[BLYP] K2VCS in P-6m2: E_form = -0.09 eV/atom
[r²SCAN+rVV10] ZrTiSn2Te8 in P2/m (remark: doubtful: it includes the strain energy of another functional's geometry): E_form = -0.50 eV/atom
[DFT-PBE] Al2B3N5 in C2 (remark: doubtful: it includes the strain energy of another functional's geometry): E_form = -1.04 eV/atom
[PET-OMat-S (machine-learned potential)] HfMo2N3 in C2/m: E_form = -0.79 eV/atom